{"formula": "ZrNi2Al5", "sg": "I4/mmm", "xc": "r²SCAN + Boltzmann transport with electron-phonon scattering", "remark": "this method missed its lab check", "phonon-limited electrical resistivity along a at 295 K [μΩ-cm]": 10.9, "phonon-limited electrical resistivity along c at 295 K [μΩ-cm]": 25.1, "phonon-limited electrical resistivity at 295 K from the direction-averaged conductivity [μΩ-cm]": 13.5, "EMFP at 295 K (ρλ product / phonon-limited resistivity) [nm]": 12.6}
{"formula": "CsCl-type LuCd", "xc": "r²SCAN + Boltzmann transport with electron-phonon scattering", "remark": "this method missed its lab check", "ρph(295 K) [μΩ-cm]": 15.5, "EMFP at 295 K (ρλ product / phonon-limited resistivity) [nm]": 7.83}